First-principles data

Task: estimate the HSE06 result for a defect pair of Be on the Ga site and Zn on the Ga site (Be_Ga–Zn_Ga) in GaN (charge -1, spin 1/2, about C1 symmetry, nucleus: Ga with 4 N at 1.94 to 1.97 Å, 3.45 Å from the atom with the most spin) (remark: the isotropic part lacks core polarization).
Answer: gallium-69 contact hyperfine constant -15.1 MHz and axial hyperfine coupling constant b of ⁶⁹Ga (with A∥ = a + 2b) 0.51 MHz

Q: What does PBEsol on HSE06 geometries give for a defect pair of Ga on the Mg site and Li on the Mg site (Ga_Mg–Li_Mg) in MgO (charge +1, spin 1/2, about Cs symmetry, nucleus: Ga with 6 O at 1.99 to 2.06 Å, part of the defect, 3.61 Å from the atom with the most spin) (remark: HSE06, which gave the structure, may spread the hole too far; the isotropic part lacks core polarization)?
A: The gallium-69 contact hyperfine constant is -5.84 MHz and the axial hyperfine coupling constant b of ⁶⁹Ga (with A∥ = a + 2b) is 0.18 MHz.

Task: estimate the DD-PBE0 on HSE06 geometries result for a defect pair of Li on the Ga site and Zn on the Ga site (Li_Ga–Zn_Ga) in beta-Ga2O3 [C2/m] (charge 0, spin 1/2, on the Ga site with 4 O at a mean 1.84 Å and the Ga site with 4 O at a mean 1.84 Å, about C1 symmetry, nucleus: Ga with 4 O at 1.83 to 1.86 Å, 3.2 Å from the atom with the most spin) (remark: the isotropic part lacks core polarization).
Answer: gallium-69 contact hyperfine constant -40.7 MHz and axial hyperfine coupling constant b of ⁶⁹Ga (with A∥ = a + 2b) 0.67 MHz

Task: estimate the PBEsol on HSE06 geometries result for Mn on the Ga site (Mn_Ga) in GaAs (charge 0, spin 2, about C3v symmetry, nucleus: Ga with 4 As at 2.44 to 2.46 Å, 4.01 Å from the atom with the most spin, mean of 3 alike) (remark: the isotropic part lacks core polarization).
Answer: gallium-69 contact hyperfine constant 21.6 MHz and axial hyperfine coupling constant b of ⁶⁹Ga (with A∥ = a + 2b) 0.77 MHz

Q: What does HSE06 give for Au on the Ga site (Au_Ga) in GaP (charge -1, spin 1/2, about Cs symmetry, nucleus: Ga with 4 P at 2.32 to 2.37 Å, 5.95 Å from the atom with the most spin) (remark: the isotropic part lacks core polarization)?
A: The gallium-69 contact hyperfine constant is 36.5 MHz and the axial hyperfine coupling constant b of ⁶⁹Ga (with A∥ = a + 2b) is 4.12 MHz.